First-principles data

Q: What does AK13 give for triclinic CuPS4 (P-1, #2) (remark: doubtful)?
A: The me* is 1.78 m_0.

Q: What does DFT-LDA give for rhombohedral Cs2SeN2 (R-3m, #166)?
A: The me* is 0.81 m_0.

Q: What does HSE06 hybrid DFT give for Ag2YInI6 (R3)?
A: The me* is 0.54 m_0.

Q: What does GLLB-SC give for cubic BaSrSn (F-43m, #216)?
A: The me* is 0.86 m_0.

Task: estimate the r2SCAN meta-GGA result for rhombohedral KBrCl2 (R-3m, #166).
Answer: me* 1.21 m_0

Task: estimate the r2SCAN meta-GGA result for orthorhombic Mg2CdS2Se (Cmc21, #36).
Answer: me* 0.24 m_0

Q: What does DFT-LDA give for ScBS3 (R-3c)?
A: The me* is 0.74 m_0.

Task: estimate the r2SCAN meta-GGA result for trigonal Ag3AlGa2S6 (P31m, #157).
Answer: me* 0.37 m_0

Task: estimate the GGA-PBEsol result for tetragonal Sr2GaNbO6 (I4/m, #87) (remark: doubtful).
Answer: me* 1.55 m_0

Q: What does rev-vdW-DF2 give for rhombohedral Sc2SiGeTe6 (R3, #146)?
A: The me* is 0.77 m_0.

Q: What does TASK give for triclinic AgCuZnSiTe2Se2 (P1, #1)?
A: The me* is 0.17 m_0.

Task: estimate the DFT-LDA result for tetragonal NaHI2 (I4/mcm, #140).
Answer: me* 0.25 m_0

Q: What does DFT-LDA give for monoclinic AgAlTe2O8 (C2/m, #12)?
A: The me* is 0.35 m_0.

Q: What does GGA-PBEsol give for tetragonal K2RbPS4 (I-42m, #121)?
A: The me* is 0.81 m_0.

Q: What does GGA-PBEsol give for rhombohedral NaGaSe2 (R-3m, #166)?
A: The me* is 0.32 m_0.

Q: What does HSE12 give for In4Al3Sb6As (R3m)?
A: The me* is 0.12 m_0.

Q: What does MS2 give for tetragonal La4O4BrClI2 (I4mm, #107)?
A: The me* is 0.94 m_0.

Q: What does r2SCAN meta-GGA give for trigonal Be2HgZn3Te6 (P3m1, #156)?
A: The me* is 0.14 m_0.

Q: What does r2SCAN+SOC give for orthorhombic Sn2Mg2S3Se (Pmm2, #25)?
A: The me* is 0.48 m_0.

Q: What does r2SCAN meta-GGA give for tetragonal Pb4MgTeSe4 (I4/m, #87)?
A: The me* is 0.20 m_0.

Q: What does GGA-PBEsol give for tetragonal gallium vanadate (GaVO4) (I-4, #82)?
A: The me* is 2.31 m_0.

Q: What does DFT-LDA give for tetragonal KNaMg2Bi2 (P4mm, #99) (remark: doubtful: the gap is so narrow that the bands may be inverted)?
A: The me* is 0.03 m_0.

Q: What does r2SCAN+D4 give for monoclinic CaBi2S4 (C2/m, #12)?
A: The me* is 0.34 m_0.

Task: estimate the DFT-LDA result for CaZnPH (R-3m).
Answer: me* 0.42 m_0